r²SCAN, from the Fermi surface run on Th3Ge2 (P4/mbm) finished: ⟨ω_p⟩ = 3.06 eV
HSE06+D3, of the electrons alone, at long wavelengths run on WTe₂ (tungsten(IV) telluride) (No. 160) finished: birefringence δ = 0.932, refractive index = 3.910